Calculated properties

1. CuBS₂ (I4̄2d, no. 122), Se-on-Cu substitution (SeCu), 1/8 substitution: r²SCAN net spin moment of the cell 1 μB, largest spin moment on one atom 0.320 μB
2. HfCoNi₄ intermetallic (F4̄3m, no. 216), neutral Hf vacancy (VHf), simulation box of 24 atoms: PBEsol+DMFT largest lasting moment of a d shell in the paramagnet 1.622 μB, largest instantaneous moment of a d shell 1.855 μB
3. BeHg₄Te₅ (beryllium mercury telluride) (Cm, no. 8), (010) face, slab thickness = 6.7 Å: HSE06 calculated smallest direct gap 1.598 eV
4. InZrF₅ (indium zirconium fluoride) (Cm, no. 8): PBEsol volume 21 Å³ per atom
5. Nb₂Co₂In intermetallic (P4/mbm, no. 127), (100) face, slab thickness = 7.0 Å: r²SCAN+rVV10 surface energy 2.6 J/m²
6. CaWF6 (Fm-3m), (001) surface, 12.6 Å film: r²SCAN work function 3.5 eV
7. MnGaAl intermetallic (P4₂/mmc, no. 131), neutral H interstitial (Hᵢ), simulation box of 24 atoms: PBEsol density of states within about 0.4 eV of the Fermi level 0.517 states/eV per atom, spin polarisation near the Fermi level 3.61 %, net spin moment of the cell 9.651 μB, largest spin moment on one atom 1.481 μB
8. barium tungstate (C2/c, no. 15), Pd-on-W substitution (PdW), 1/4 substitution: HSE06 calculated widest gap near the Fermi level 2.797 eV, calculated gap between filled and empty levels 2.488 eV
9. Ba2AgO4 (I4/mmm), (001) surface, 12.9 Å film: MS-PBEl work function 3.1 eV
10. BaAg2Te2 (Pnma): LDA (remark: doubtful: it includes the strain energy of another functional's geometry) energy of formation -0.8 eV per atom
11. CaAg₂Ga intermetallic (R3̄m, no. 166), (101̄0) face, slab thickness = 5.2 Å: PBEsol surface energy 0.8 J/m²
12. Cr₂CoGe (chromium cobalt germanide) (F4̄3m, no. 216), (110) face, slab thickness = 6.0 Å: PBEsol (remark: doubtful) surface energy 2.2 J/m²